With r²SCAN, we obtain for an O atom (bonded to 2 In and 1 Ga; 1.84 Å from the defect) at interstitial H (charge +1; as a hydroxyl; nearest metals Ga at 2.4 Å, In at 2.6 Å, Ga at 2.7 Å, In at 2.7 Å and Ga at 2.8 Å) in amorphous oxide of In and Ga in the atomic ratio 2:1 (remark: such values missed their lab check; a learned potential made the glass) a quadrupole coupling C_Q of ¹⁷O of 4.31 MHz and a field-gradient asymmetry η of 0.42.

Calculations on an O atom (bonded to 4 In; 2.82 Å from the defect) at interstitial H (charge -1; as a hydroxyl; nearest metals In at 2.5 Å, In at 2.7 Å, In at 2.8 Å, In at 2.9 Å and In at 2.9 Å) in amorphous In<sub>2</sub>O<sub>3</sub> (a-In<sub>2</sub>O<sub>3</sub>) with HSE06 on r2SCAN geometries (remark: such values missed their lab check; a learned potential made the glass; it may ionize in a larger cell; metals trap two of the electrons, and in HSE06 such forms are almost never as stable as charge +1; includes a lasting rearrangement of the glass) yield a quadrupole coupling C_Q of ¹⁷O of -1.89 MHz.